Simulation summary

[rev-vdW-DF2] Ta on Mo's site beside O on S's site in free-standing monolayer 2H-MoS2 (remark: not checked against measurements): formation energy when neutral (from bcc Ta, O2 gas, bcc Mo and α-S) = -1.90 eV
[rev-vdW-DF2] Bi_Se defect in a free-standing 2H-MoSe2 monolayer (remark: a lower bound, as the guest's own compounds aren't counted; not checked against measurements): ΔHf(q = 0), Mo-rich, Bi referenced to its elemental solid = 1.24 eV, ΔHf(q = 0), Se-rich, Bi referenced to its elemental solid = 2.17 eV